* rutile TiO2 (P4_2/mnm, tetragonal), +2% uniaxial strain along [001]: Buckingham (force field) strain energy 4.497 meV per atom, axial stress under uniaxial loading (tensile positive) 7.118 GPa
* CoNiSi2 (Pmm2, orthorhombic), +4.5% shear strain between [001] and [010]: GGA-PBEsol density of states N(E) averaged over approximately EF ± 0.2 eV 0.416 states/eV per atom, Fermi-surface average of vF 3.597 10⁵ m/s, degree of spin polarisation around EF -24.39 %, highest spin magnetic moment among all atomic sites 0.277 μB
* Na4SbTaAs4 (I222, orthorhombic): GGA-PBE ρ_calc 3.958 g/cm3, mean nearest-neighbour distance 2.715 Å, cell length a 6.780 Å, unit-cell parameter b 7.141 Å, c 12.03 Å, avg. NN distance at the Ta site (4 neighbors) 2.482 Å
* GaAl3P3As (R3m), -1.2% uniaxial strain along [0001]: LDA mean strain normal to the load axis 0.261 %
* Cu3Au-type MnNi3, +2% uniaxial strain along [111]: MEAM (force field) strain energy 3.251 meV per atom, axial stress under uniaxial loading (tensile positive) 4.590 GPa
* ZrN (P6_3/mmc, hexagonal), -1.5% biaxial strain in the (0001) plane: GGA-PBEsol (remark: without LO-TO splitting) ω_max(Γ) 645 1/cm
* Cd3ZnSe4 (P3m1, trigonal), +1.5% uniaxial strain along [11-20]: HSE calculated minimum direct band gap 1.677 eV
* ZrMoS8 (P422): GGA-PBE ρ_calc 3.819 g/cm3, mean nearest-neighbour distance 2.253 Å, cell length a 5.536 Å, c 6.295 Å, avg. NN distance at the S site (5 neighbors) 2.634 Å